First-principles data

A sheet of Cu₂WS₄ (ε_biax = +2% in plane) was studied in GGA-PBEsol (remark: without LO-TO splitting), where its top zone-centre optical mode equals 454 cm^-1.

HgZnTe2 in R3m (+3% biaxial strain in the (0001) plane) was studied in GGA-PBEsol (remark: doubtful: the gap is so narrow that the bands may be crossed or inverted), where its calculated minimum vertical band gap equals 0.081 eV.